Crystal	Symmetry	Case	Theory	Maximum power factor per unit relaxation time (PF/τ) for Seebeck magnitudes ≥ 100 μV/K at 300 K [×10¹⁰ W/(m K² s)]	Maximum power factor per unit relaxation time (PF/τ) for Seebeck magnitudes ≥ 100 μV/K at 600 K [×10¹⁰ W/(m K² s)]
Al<sub>2</sub>GeTe<sub>4</sub>	I-4	negative charge carriers (e⁻)	HSE06 with spin–orbit coupling	5.9	20